{"formula": "one Al atom on a free-standing pristine TaS₂ monolayer with the trigonal prismatic 1H structure", "xc": "RPBE on rev-vdW-DF2 geometries", "remark": "not checked against measurements", "barrier to pass through the sheet from where it lands [eV]": 3.12}
{"formula": "methylated amorphous SiO₂ with 2.8 × 10¹⁴ Si-CH₃/cm² and 1.4 × 10¹⁴ OH/cm² (SiOCH model)", "case": "bis(ethylcyclopentadienyl)ruthenium adsorbed on a full inhibitor layer of (tert-butyl)(dimethylamino)dimethylsilane (bound by SiMe2(tBu)(NMe2) + H* → SiC6H15* + C2H7N; 0.7 per nm²), slab cell with a surface area of 1.45 nm²", "xc": "ωB97M-V//r²SCAN+rVV10", "remark": "not checked against measurements; one patch of a glass that a learned potential made; the slab may have a lower form", "molecular adsorption energy (negative if bound) [eV]": -0.93}